DFT results

F/NH-terminated a-Si₃N₄ (4.3 F/nm², 4.3 NH/nm²), etch step H(g) → H (on the site's neighbour N), with the surface's Si-N parted (the first reaction of H• near the Si-N back bond of (*N)2SiF2; once the site has reacted with 1 HF), near the site: one N that starts bonded to Si at 1.72, Si at 1.74 and Si at 1.77 Å, 1.16 nm² cell by r²SCAN+rVV10 (remark: its edge-sharing tetrahedra may be unusually reactive; one patch of a glass that a learned potential made; one site of one small amorphous model; the surface is metastable, as it has a lower form) => ZPE correction to the reaction energy (separated reactants → product) 0.27 eV
fivefold site on the (100) surface of ScF₃, ligand transfer F* + Al(C2H5)3 → C2H5* + AlF(C2H5)2, which hands C2H5 to a top Sc atom (originally bonded to 5 F), 1.62 nm^2 surface supercell by r²SCAN+rVV10 (remark: the product has a lower form) => ΔZPE of reaction (separated reactants → separated products) -0.01 eV
LaAlO₃ (amorphous), reaction La-O + HBr → La-Br + H-O of one molecule with one La-O bond, at one representative 2.36 Å La–O bond, attacked La coordinated by 8 O, leaving O by 4 La at 106°, 106° and 112° to that bond by r²SCAN+rVV10 (remark: a learned potential made the glass; other bonds change too; the molecule falls apart with no barrier; the attacked bond doesn't fully break; includes a lasting rearrangement of the glass) => ΔZPE of reaction (vs. free molecule + bare glass) 0.16 eV
(2×1) Si(100) with H on every dimer atom, one each, etch step F(g) → F (on its neighbour Si), with the surface's Si-Si parted (the first reaction of F• near the Si-Si back bond of (*Si)2(*SiH)SiF), 1.18 nm^2 surface supercell by r²SCAN+rVV10 (remark: its electronic state is in doubt) => zero-point energy correction to the reaction energy, from separated reactants to product 0.04 eV